Computed values

crystal; space group; functional; result
Fe₂TaTe₃; P2₁/m, No. 11; r2SCAN+rVV10; site moments (Ta) -0.40 μB
DyNiSn; P6̄2m, No. 189; DFT (r2SCAN); states at Fermi level with spin-orbit coupling 0.35 per eV per atom
Ti₂Co₂Ga; P4/mbm, No. 127; DFT (r2SCAN); "quadrupole coupling size (Co) 46.9 MHz; highest NQR line (Co) 9.60 MHz; field gradient Vzz (Ga) 7.32 ×10²¹ V/m²; field gradient's asymmetry (Ga) 0.00; quadrupole coupling size (Ga) 30.3 MHz; highest NQR line (Ga) 15.1 MHz"
K₂Be(C₂O₄)₂; Pnma, No. 62; hybrid DFT (HSE06); calculated band gap 5.3 eV
CaGaAl2; Pnma; DFT (r2SCAN); "reflectance (450 nm) 58 %; reflectance (550 nm) 56 %; reflectance (633 nm) 53 %; reflectance (650 nm) 52 %"
C₂H₅Cl₃O; Pca2₁, No. 29; r2SCAN+rVV10; "mean Bader basin volume (C) 8.1 Å³; mean Bader basin volume (H) 5.4 Å³; mean Bader basin volume (O) 15.1 Å³; mean Bader basin volume (Cl) 29.5 Å³"
GaNbO4; Pnc2; DFT (r2SCAN); "shear modulus 73.7 GPa; Young's modulus 197 GPa; Poisson ratio 0.34; density 5.89 g/cm³; hydrostatic bulk modulus 196 GPa; universal anisotropy index 0.49"
MgAu₁₁; Cmmm, No. 65; DFT (r2SCAN); "electrons per atom (filled shells, Au 5d) 9.8; band centre from the Fermi level (filled shells, Au 5d) -4.42 eV"